Computed values

KCu2TiCl8 (space group P-1, No. 2) | r2SCAN+U+rVV10 | hole mass (at 4° from the normal to the bc plane) 2.4 m_e | hole mass (along c) 6.4 m_e
Ag2HgF8 (space group P4/mcc, No. 124) | DFT-r2SCAN | nearest neighbours (Ag–F) 1.93 Å | nearest neighbours (Hg–F) 2.37 Å
AgBr2 (space group C2/m, No. 12) | r2SCAN+rVV10 | electrons per atom (filled shells, Ag 4d) 9.7 | band centre from the Fermi level (filled shells, Ag 4d) -3.57 eV | electrons per atom (filled shells, Br 4p) 5.3 | band centre from the Fermi level (filled shells, Br 4p) -2.58 eV
Ti3MnRh2Ga3 (space group P-62m, No. 189) | DFT-r2SCAN | colour CIELAB (L*) 80 | colour CIELAB (a*) -1 | colour CIELAB (b*) 4 | colour CIELAB (C*) 4
KCu2H3S2O10 (space group C2/m, No. 12) | DFT-r2SCAN | elastic constant (C44) 34.2 GPa | elastic constant (C55) 40.7 GPa | elastic constant (C66) 30.6 GPa | elastic constant (C15) 27.8 GPa | elastic constant (C25) 0.3 GPa | elastic constant (C35) 7.3 GPa
Cm6WO12 (space group R-3) | DFT-HSE06 | theoretical band gap 3.4 eV
Zr2CoSi (space group P21/m, No. 11) | DFT-r2SCAN | mean Bader basin volume (Zr) 14.9 Å³ | mean Bader basin volume (Co) 18.5 Å³ | mean Bader basin volume (Si) 21.1 Å³
LaMgGa (space group Pnma, No. 62) | DFT-r2SCAN | states at the Fermi level per eV per atom of its element (La 5d) 0.60 | states at the Fermi level per eV per atom of its element (La 4f) 0.042 | states at the Fermi level per eV per atom of its element (Ga 4s) 0.010 | states at the Fermi level per eV per atom of its element (Ga 4p) 0.23
LaNiAl9 (space group P63/mmc) | DFT-r2SCAN | absorption of a small sphere in water (400 to 700 nm) 9.2 μm²/μm³ | absorption of a small sphere in water (700 to 1350 nm) 2.5 μm²/μm³
Mg7Zn2Al2 (space group C2/m) | DFT-r2SCAN | unscreened plasma energy of free electrons 6.10 eV | least unscreened plasma energy over polarisations 5.65 eV | lowest plasmon 12.07 eV | plasmonic quality −ε1/ε2 at 633 nm 1.8 | sunlight absorbed by an opaque piece 15 % | daylight through a 10 nm film 16 %
Cs2SbBr5 (space group I4mm, No. 107) | r2SCAN+rVV10 | distance to the next valence band 0.63 eV
CsAtF2 (space group R-3m) | r2SCAN shifted to the HSE06 gap + spin-orbit coupling | theoretical onset above band gap 0.71 eV | onset of direct absorption at 10 per μm 5.90 eV | direct absorption at 589 nm 0.00 per μm | efficiency of an ideal solar cell 0.5 μm thick by direct absorption 2.9 %
LiHfF5 (space group C2/c, No. 15) | r2SCAN shifted to the HSE06 gap | refractive index at 589 nm (along c) 1.40 | refractive index at 589 nm (along b) 1.44 | refractive index at 589 nm (perpendicular to the bc plane) 1.44
Mg6AgAu5 (space group Cmmm, No. 65) | DFT-r2SCAN | absorption of a small sphere in water (400 to 700 nm) 7.6 μm²/μm³ | absorption of a small sphere in water (700 to 1350 nm) 2.2 μm²/μm³
La2PtAl (space group Amm2, No. 38) | DFT-r2SCAN | mean Bader charge (La) 1.24 e | mean Bader charge (Pt) -2.53 e | mean Bader charge (Al) 0.04 e
magnesium gallium sulfide (space group C2/c, No. 15) | DFT-r2SCAN | gap slope with pressure 52.8 meV/GPa | theoretical gap slope with log volume -2.30 eV | theoretical least direct gap slope with log volume -2.30 eV | hydrostatic bulk modulus 43.5 GPa
SrCaCuGeSi2 (space group Fmmm, No. 69) | DFT-r2SCAN | unscreened plasma energy of free electrons 1.99 eV | least unscreened plasma energy over polarisations 1.50 eV | lowest plasmon 13.57 eV | sunlight absorbed by an opaque piece 59 % | daylight through a 10 nm film 26 % | width of hyperbolic range 0.00 eV
Li4RhGeO6 (space group C2, No. 5) | DFT-r2SCAN | electron density of states mass 21 m_e | effective density of conduction states at 300 K 2.4e+21 per cm³ | distance to the next conduction band of its spin 2.40 eV | hole mass 3.7 m_e | hole density of states mass 3.4 m_e | effective density of valence states at 300 K 1.6e+20 per cm³
C4N5S3Cl3 (space group P21/m, No. 11) | r2SCAN+rVV10 | mean Bader basin volume (C) 6.4 Å³ | mean Bader basin volume (N) 15.6 Å³ | mean Bader basin volume (S) 20.1 Å³ | mean Bader basin volume (Cl) 28.3 Å³
LaYInAl (space group P4mm, No. 99) | DFT-r2SCAN | electrons per atom (filled shells, La 5d) 2.3 | band centre from the Fermi level (filled shells, La 5d) -1.84 eV | electrons per atom (filled shells, La 4f) 0.1 | band centre from the Fermi level (filled shells, La 4f) -1.05 eV | electrons per atom (filled shells, Y 4d) 2.1 | band centre from the Fermi level (filled shells, Y 4d) -2.07 eV
Mg4Se3S (space group R3m) | r2SCAN+rVV10 | mean electron mass 0.24 m_e
Rb8Zr6GeBr20 (space group Fm-3m, No. 225) | r2SCAN+rVV10 | field gradient Vzz (Rb) -6.64 ×10²¹ V/m² | field gradient's asymmetry (Rb) 0.00 | quadrupole coupling size (Rb) 21.4 MHz | highest NQR line (Rb) 10.7 MHz | field gradient Vzz (Zr) -7.57 ×10²¹ V/m² | field gradient's asymmetry (Zr) 0.00
CsK2SrCl5 (space group Immm, No. 71) | DFT-HSE06 | theoretical band gap 5.9 eV
NaMgFeF6 (space group P321, No. 150) | r2SCAN+U | mean Bader charge (Na) 0.91 e | mean Bader charge (Mg) 1.80 e | mean Bader charge (Fe) 2.14 e | mean Bader charge (F) -0.81 e
NaClF5 (space group Cmcm) | DFT-r2SCAN | reflectance (450 nm) 19 % | reflectance (550 nm) 34 % | reflectance (633 nm) 37 % | reflectance (650 nm) 37 %
CaMnO3 (space group P6322) | DFT-r2SCAN | mean field temperature 527 K | Curie Weiss temperature -498 K | magnon bandwidth 99 meV | fastest magnon speed 37 km/s | slowest magnon speed 3.7 km/s
YbCd3O4 (space group Cmmm) | DFT-r2SCAN | resistivity times mean free path along worst axis 48.6 ×10⁻¹⁶ Ω m² | spin polarisation of current 49 %
CaPd4In6 (space group P-6m2, No. 187) | DFT-r2SCAN | nearest neighbours (Pd–In) 2.72 Å | nearest neighbours (Ca–In) 3.41 Å
Ca2Au3Al5 (space group Cmc21) | DFT-r2SCAN | states at the Fermi level per eV per atom of its element (Ca 3d) 0.38 | states at the Fermi level per eV per atom of its element (Au 5d) 0.068 | states at the Fermi level per eV per atom of its element (Al 3p) 0.36
Ca3AgAu2 (space group Cmmm) | DFT-r2SCAN | reflectance (450 nm) 45 % | reflectance (550 nm) 55 % | reflectance (633 nm) 58 % | reflectance (650 nm) 58 %
BiMnSe2I (space group C2/m, No. 12) | r2SCAN+rVV10 | sizes of spin moments (with spin-orbit coupling, Mn) 4.38 μB
Li2CdSn (space group Fm-3m, No. 225) | DFT-r2SCAN | absorption of a small sphere in water (400 to 700 nm) 8.9 μm²/μm³ | absorption of a small sphere in water (700 to 1350 nm) 5.6 μm²/μm³